DFT results

SevenNet-0 (machine-learned potential) predicts that the Ba2 Mn1 Se6 Ti1(101̄0) surface in P3̄m1, no. 164 (18.0 Å thick film) (remark: not the ground state) has a surface energy of 0.17 J/m^2. r2SCAN gives the Fe1 Mg1 Pt1 Rh1(110) surface in F4̄3m, no. 216 (8.6 Å thick film) a surface energy of 1.65 J/m^2. SG4 predicts that the Fe1 Si2 Zr2(010) surface in C2/m, no. 12 (3.9 Å thick film) has a surface energy of 2.66 J/m^2. PBEsol predicts that the (110) surface of Pt4Ni4Ga in I4/mmm (11.1 Å film) has a surface energy of 2.27 J/m^2. LDA predicts that the Al3 As3 In1 Sb1(112̄0) surface in P3m1, no. 156 (8.3 Å thick film) (remark: doubtful: it includes the strain energy of another functional's geometry) has a surface energy of 0.67 J/m^2. r2SCAN predicts that the Ce1 K1 Se4(100) surface in P4/nbm, no. 125 (6.3 Å thick film) (remark: doubtful: it includes the strain energy of another functional's geometry) has a surface energy of 0.49 J/m^2. HSE06 predicts that the C1 Ni3(112̄0) surface in P6₃22, no. 182 (9.0 Å thick film) (remark: doubtful: it includes the strain energy of another functional's geometry) has a surface energy of 2.31 J/m^2. HSE06 gives the Cl2 H2 Mn1 O1(100) surface in Pnma, no. 62 (13.3 Å thick film) a surface energy of 0.17 J/m^2.